First-principles data

TASK on r2SCAN geometries gives cubic In2O3 (Ia-3) doped with 1.9×10²¹ cm⁻³ Mo (6.25% of the In sites) (ordered array of neutral impurities, 6 nearest-neighbor O, pure host's r2SCAN lattice, local symmetry -3, spin-orbit coupling neglected) (remark: not checked against measurements; another form is close in energy, and other methods may prefer it) a mean energy of the minority-spin Mo d level in the conduction band (above the valence band edge) of 6.33 eV, a bottom of the minority-spin Mo d level in the conduction band (above the valence band edge) of 5.93 eV, a top of the minority-spin Mo d level in the conduction band (above the valence band edge) of 7.29 eV, a filling of the minority-spin Mo d level in the conduction band of 0.0 % and a share on Mo of the minority-spin Mo d level in the conduction band of 57 %.